We ran LAK + Boltzmann transport with a constant relaxation time on Zr$_2$Ga (space group I4/mcm, no. 140) (r2SCAN structure) (remark: the same calculation in r2SCAN missed its lab check on Hall coefficients for a constant mean free path) and found that its low-field ordinary Hall constant at 295 K for a field applied along the a direction (positive if hole-like) is 0.960 ×10⁻¹⁰ m³/C, its ordinary weak-field Hall coefficient at 295 K with the field along the c axis (negative for electron-like carriers) is 3.99 ×10⁻¹⁰ m³/C and its orientation-averaged normal Hall coefficient at 295 K (low field, negative for n-type conduction) is 1.97 ×10⁻¹⁰ m³/C.

We ran rev-vdW-DF2//r2SCAN+rVV10 on the reaction O-Hf(C5H5)(NMe2)2* + H2O2 → O-Hf(C5H5)(NMe2)(OOH)* + HNMe2 (co-reactant's ligand exchange; following O-H* + HfCp(NMe2)3 → O-Hf(C5H5)(NMe2)2* + HNMe2; the grafted Hf is bonded to one O of the surface) on hydroxylated (101) surface of α-cristobalite SiO$_2$, 4.9 OH nm⁻², all single silanols (1.63 nm² cell) (remark: not checked against measurements) and found that its energy of adsorption before reaction, with negative values for bound states is -0.72 eV, its reaction energy ΔE, separated reactants → separated products is -0.56 eV, its reaction energy at the most stable site found, from separated reactants to separated products is -0.90 eV, its ΔE$_{rxn}$ from the separated reactants to the adsorbed products, prior to desorption is -1.10 eV and its desorption energy of the gaseous product is 0.54 eV.

We ran HSE06 on the Ti interstitial in 2H-aluminium nitride (with the pure elements as reservoirs) (remark: a lower state may be missing; a hybrid suits this metal reservoir poorly; not checked against measurements) and found that its defect formation energy ΔH$_D$,q (q = 0, E$_F$ = E$_V$) is 8.36 eV.

When wz-AlN:Ca,Si with 16.7% Ca and 16.7% Si as percentages of all cation sites (stress-free, one quasi-random Al32Ca8Si8N48 cell, single domain) is calculated with LDA (remark: the same calculation in r2SCAN+rVV10 missed its lab check), the piezoelectric strain constant d$_{31}$ is -3.1 pm/V and the piezoelectric strain constant d$_{15}$ is -4.6 pm/V.

We ran ωB97M-V/SMD//B3LYP-D4 on the first transition state in the aqueous cleavage of the Si-O bond of Si(OSiH3)(CH3)2-OSiH3 (a cluster model of a low-k organosilicate) by acid hydrolysis with H3O⁺ (3 further explicit waters, etchant at 1 mol/L, associative path; at this point: Si-O forms and H transfer) and found that its Si–O(leaving group) Wiberg bond index is 0.47, its intrinsic atomic orbital partial charge on the central silicon atom is 1.67 e, its partial charge on the leaving oxygen from intrinsic atomic orbital analysis is -0.87 e and its Wiberg index for the partially formed Si-O bond is 0.22.

When gaseous MnH(CO)3 (name: tricarbonylhydridomanganese) is calculated with ωB97X-D3(BJ) (remark: a ground state's spin is unsure), the θ$_{max}$(C–Mn–H) is 180 deg.

We ran r2SCAN + T-matrix on In on B's site in zinc-blende BP (space group F-43m) (neutral) (remark: not checked against measurements) and found that its phonon-scattering resonance frequency f$_{res}$ is 3.5 THz.

When the gas-phase dissociation n-C3F7OCF=CF2⁻ → CF2CFOCF2CF2⁻ + CF3 (parent molecule: perfluoro(propyl vinyl ether)) is calculated with ωB97M-V//ωB97X-D3(BJ) (remark: not checked against measurements), the ΔE of dissociation at 0 K is 2.33 eV.

We ran HSE06 ΔSCF on r2SCAN+rVV10 geometries on an Al atom (in C2H6Al; bonded to 2 C, and to Ge of the surface) of reacted AlMe3 (split into C2H6Al (on Ge) and CH3 (on Si)) on hydrogen-passivated Si$_{0.5}$Ge$_{0.5}$(100)-2×1 surface (one H on each dimer atom) (coverage 0.82 per nm²) (remark: its lab check passed, but had no case like this; one random arrangement of the alloy; its calibration, in a metal, may not carry over; other products may be lower) and found that its binding energy E$_b$ of the aluminum 2p3/2 level with respect to the vacuum level of the surface without adsorbates (calibrated to one measured line) is 77.60 eV.

When gaseous Zr(OH)2 (name: dihydroxozirconium) is calculated with B2GP-PLYP-D3(BJ)//ωB97X-D3(BJ) (remark: not checked against measurements; a ground state's spin is unsure; spin-contaminated), the vertical electron affinity (VEA) is 0.48 eV.

When Sc-doped Σ9 (114)[1$\bar{1}$0] symmetric tilt grain boundary in bcc Mo (one solute atom per 0.84 nm²) is calculated with r2SCAN (remark: not checked against measurements), the solute segregation energy at the fracture surface, lowest-energy site of both surfaces, relative to a substitutional site in bulk Mo (negative means attraction to the surface) is -1.52 eV.

We ran HSE06 on Rb$_2$LaNb$_2$O$_7$ (space group Cmcm, no. 63) (r2SCAN structure, axes c < b < a) and found that its average Fermi velocity is 7.12 ×10⁵ m/s.

We ran ωB97M-V with measured sublimation enthalpies and rev-vdW-DF2's formation energy of the solid on the reaction Co(acac)3(g) + SiH3N(CH3)2(g) → CoSi(s) + 2 CH2CCHCCH(g) + HCN(g) + 6 CO(g) + 21/2 H2(g) (acac: acetylacetonate) (remark: this method missed its lab check) and found that its change in enthalpy on reaction, ΔH, at 298 K is 15.22 eV.

When Mn replacing Sn in romarchite (tin(II) oxide) (with the pure elements as reservoirs) is calculated with HSE06 (remark: an unsure finite-size correction; a hybrid suits this metal reservoir poorly; not checked against measurements), the formation energy (E$_F$ = E$_g$/2) is -1.36 eV, the most stable charge state with the Fermi level at midgap is 0.00 e and the defect formation energy ΔH$_D$,q (q = 0, E$_F$ = E$_V$) is -1.36 eV.

When an added gallium atom in amorphous SiOₓ at x = 1.5 (charge 0, mean over cells' lowest sites) is calculated with r2SCAN (remark: this method missed its lab check; the glass is a bond-switching model), the nearest-neighbour distance from Ga is 2.70 Å.

When gaseous GaCl2(dmae) (name: dichloro(2-dimethylaminoethoxo)gallium) is calculated with ωB97M-V//ωB97X-D3(BJ) (remark: not checked against measurements), the vertical IP is 9.73 eV, the adiabatic ionisation energy is 9.05 eV, the EA_ad (rearranged anion structure) is 0.41 eV and the vertical detachment energy of the rearranged anion is 3.08 eV.

When an O atom (neighbours In at 2.07 Å (which has 5 O), In at 2.11 Å (5 O), In at 2.12 Å (5 O)) in amorphous indium gallium zinc oxide with an atomic ratio of In:Ga:Zn = 3:1:1 (defect-free, quenched sample 2) is calculated with r2SCAN ΔSCF (remark: not checked against measurements; a learned potential made the glass), the ΔE$_B$(O 1s) with respect to the pristine-film O average is -0.43 eV.

When the reaction O-H* + Mo(NMe2)4 → O-Mo(NMe2)3* + HNMe2 (Mo(NMe2)4 = tetrakis(dimethylamido)molybdenum) on monoclinic ZrO$_2$($\bar{1}$11), hydroxylated (4.5 bridging OH per nm²) (1.33 nm² cell) is calculated with r2SCAN+rVV10 (remark: not checked against measurements; its electronic state is in doubt; the gaseous product is hardly bound there), the reaction energy to the adsorbed products, relative to the separated reactants is -1.10 eV.

We ran PBEsol on HSE06 geometries on a missing Al atom in θ-aluminum(III) oxide (space group C2/m, no. 12) (charge +2, spin 3/2, on the Al site with 4 O at a mean 1.77 Å, about C1 symmetry, nucleus: O with 2 Al at 1.90 Å, with the most spin) (remark: a lower, rearranged state exists; the state is in doubt; the ground state is unsure) and found that its isotropic ¹⁷O HFCC is -10.0 MHz, its ¹⁷O anisotropic hfi parameter (A∥ − a)/2 is -36.8 MHz, its ¹⁷O nuclear quadrupole coupling e²Qq/h is -12.6 MHz and its spin density integrated over the atom's Voronoi cell is 0.789 electrons.

When an In atom (neighbours O at 2.06, 2.08, 2.19 and 2.27 Å; H at 1.85 Å; nearest metal In at 3.13 Å; 1.85 Å from the defect) at an O vacancy holding two H (charge +2; as one H on metal and a hydroxyl; the missing O was bonded to 2 In and 1 Zn; nearest metals In at 2.0 Å, In at 2.3 Å, Zn at 2.7 Å, Ga at 3.4 Å and Ga at 3.6 Å) in amorphous-phase InGaZnO$_4$ is calculated with HSE06 on r2SCAN geometries (remark: such values missed their lab check, which had only other elements; a learned potential made the glass; the structure isn't a minimum in HSE06), the ¹¹⁵In quadrupolar coupling constant C_Q is -173 MHz and the asymmetry η$_Q$ of the quadrupole coupling tensor is 0.47.

When an ordered alloy with Sc substituting for 1 of 8 Ga atoms in gallium monoarsenide (space group F$\bar{4}$3m, no. 216) (neutral Ga7ScAs8 cell of symmetry F-43m, in tension along [111], other stresses relaxed) is calculated with r2SCAN (remark: on a k-mesh that may miss the band edges), the calculated E$_{LUMO}$ − E$_{HOMO}$ at tensile strain ε = 0% (0 in case of carrier doping by the impurity) is 0.98 eV, the calculated E$_{LUMO}$ − E$_{HOMO}$ at tensile strain ε = 1% (0 in case of carrier doping by the impurity) is 0.90 eV, the calculated E$_{LUMO}$ − E$_{HOMO}$ at tensile strain ε = 2.5% (0 in case of carrier doping by the impurity) is 0.79 eV, the calculated E$_{LUMO}$ − E$_{HOMO}$ at tensile strain ε = 5% (0 in case of carrier doping by the impurity) is 0.56 eV, the calculated E$_{LUMO}$ − E$_{HOMO}$ at tensile strain ε = 7.5% (0 in case of carrier doping by the impurity) is 0.34 eV and the calculated E$_{LUMO}$ − E$_{HOMO}$ at tensile strain ε = 10% (0 in case of carrier doping by the impurity) is 0.16 eV.

We ran PBE0-D3(BJ)/SMD//B3LYP-D4 with no outer waters on the aqueous conversion of [Hf(NO2)(OH)3(H2O)2] (distorted octahedral, singlet, ligand bound by 1 O) to [Hf(NO2)(OH)3(H2O)] (octahedral, singlet, ligand bound by 2 O) (balanced by liquid water; ligand, in any protonation state: nitrite) (remark: not checked against measurements) and found that its standard free energy change ΔG° at 25 °C is 5.9 kJ mol⁻¹.

When the reaction SiH4(g) → SiH3* + H* (dissociative adsorption) at the two atoms of one dimer (bare Si and bare Si) on adsorbate-free Si(001)-(2×1) (2.36 nm² cell) is calculated with r2SCAN+rVV10, the new Si-Si bond length in the product is 2.35 Å and the r(H-Si), bond formed, in the product geometry is 1.49 Å.

We ran rev-vdW-DF2 on AlCl3 adsorbed on Al-terminated θ-CuAl2(001) precovered with 15.7 Al per nm² (1.46 nm² cell) and found that its minimum Al(ads)-Al(surf) bond distance is 2.58 Å, its shortest Cl–Al bond length between adsorbate and surface is 2.35 Å and its longest Al-Cl bond length in the adsorbate is 2.34 Å.